{"compound": "InAg", "space_group": "P-6m2", "method": "r²SCAN", "avg. Bader vol. (Ag) [Å^3]": 20.2, "avg. Bader vol. (In) [Å^3]": 20.9}
{"compound": "C₂₀H₂₆CdN₄O₁₂S₂", "space_group": "P-1", "method": "r²SCAN+rVV10", "energy above the hull (EAH) [meV per atom]": 174, "atomisation energy per atom [eV/atom]": 4.73, "volumetric mass density [g/cm3]": 1.93}
{"compound": "Zn₃Pt₂Sc₂", "space_group": "C2/m", "method": "r²SCAN", "absorption cross section per particle volume (C_abs/V) for a small sphere immersed in water, 400 to 700 nm [μm²/μm³]": 21, "absorption cross section per particle volume (C_abs/V) for a small sphere immersed in water, 700 to 1350 nm [μm²/μm³]": 5.3}
{"compound": "InLaBa₂Te₅", "space_group": "Cmc2₁", "method": "r²SCAN+rVV10", "avg. Bader vol. (Ba) [Å^3]": 28.9, "avg. Bader vol. (La) [Å^3]": 23.6, "avg. Bader vol. (In) [Å^3]": 23.6, "avg. Bader vol. (Te) [Å^3]": 46.4}